First-principles data

According to PET-OMAD-S (machine-learned potential), Al2Ga2BSb5 (space group R3m) has a bulk modulus of 55 GPa.